RhNiAuIn (F-43m), neutral Au-on-Ni antisite, 32-atom cell
functional: r2SCAN+rVV10
electronic DOS in a window of about ±0.4 eV centered on the Fermi energy: 0.501 states/eV per atom

WCrMn4 (F-43m), Sb substituting for Cr, 1 in 4
functional: HSE06
electronic DOS in a window of about ±0.4 eV centered on the Fermi energy: 0.863 states/eV per atom

Sc3RhZn8 (Cm), neutral Sc vacancy (next to 3 Rh, 1 Sc and 12 Zn), 36-atom cell
functional: PBEsol
electronic DOS in a window of about ±0.4 eV centered on the Fermi energy: 0.556 states/eV per atom

Sn2Ca5Sb (Fmmm)
functional: HSE06
electronic DOS in a window of about ±0.4 eV centered on the Fermi energy: 0.246 states/eV per atom

GaNiRu2Sc4 (R-3m), point defect Ti(Sc) (next to 3 Ga, 1 Ni, 4 Ru and 6 Sc), 1 in 16
functional: r2SCAN
electronic DOS in a window of about ±0.4 eV centered on the Fermi energy: 0.494 states/eV per atom

Ta3Sn (Pm-3n), Bi substituting for Sn, 25% Bi
functional: TASK
electronic DOS in a window of about ±0.4 eV centered on the Fermi energy: 0.773 states/eV per atom

La8IrPt5 (I-4), Hf substituting for La (next to 3 Pt), 12.5% Hf
functional: HSE06
electronic DOS in a window of about ±0.4 eV centered on the Fermi energy: 0.587 states/eV per atom

Ni5Pd4Fe2Mn (P4mm)
functional: GAM
electronic DOS in a window of about ±0.4 eV centered on the Fermi energy: 0.753 states/eV per atom
electron spin polarization in an energy window around E_F: -57.07 %
largest single-site spin moment (m_max): 3.769 μ_B

Sc4RhZnGa2 (R-3m), neutral Ga vacancy, 32-atom cell
functional: r2SCAN
electronic DOS in a window of about ±0.4 eV centered on the Fermi energy: 0.555 states/eV per atom

CuAg5Au6 (Immm)
functional: PBEsol
electronic DOS in a window of about ±0.4 eV centered on the Fermi energy: 0.268 states/eV per atom

Cu4AgNi3 (Pmm2), point defect In(Ag), 1 in 4
functional: r2SCAN
electronic DOS in a window of about ±0.4 eV centered on the Fermi energy: 0.755 states/eV per atom
electron spin polarization in an energy window around E_F: -39.31 %
largest single-site spin moment (m_max): 0.530 μ_B

Al4CrHf (Pmma), point defect N(i)^{×}, 24-atom cell
functional: r2SCAN-L
electronic DOS in a window of about ±0.4 eV centered on the Fermi energy: 0.453 states/eV per atom
electron spin polarization in an energy window around E_F: -12.57 %
total spin moment m_s of the cell: 4.934 μ_B
largest single-site spin moment (m_max): 1.379 μ_B

Mo2WNbSi8 (I4/mmm), point defect V(Si)^{×} (next to 1 Mo, 2 Nb, 5 Si and 2 W), 24-atom cell
functional: r2SCAN
electronic DOS in a window of about ±0.4 eV centered on the Fermi energy: 0.374 states/eV per atom

GaV2C MAX phase, point defect Pb(Ga), 1 in 8
functional: HSE06
electronic DOS in a window of about ±0.4 eV centered on the Fermi energy: 0.413 states/eV per atom

CuPt3Ca2 (R-3m), point defect V(Cu)^{×}, 24-atom cell
functional: HSEsol
electronic DOS in a window of about ±0.4 eV centered on the Fermi energy: 0.401 states/eV per atom

Sc4As3S (Cmmm)
functional: optB88-vdW
electronic DOS in a window of about ±0.4 eV centered on the Fermi energy: 0.274 states/eV per atom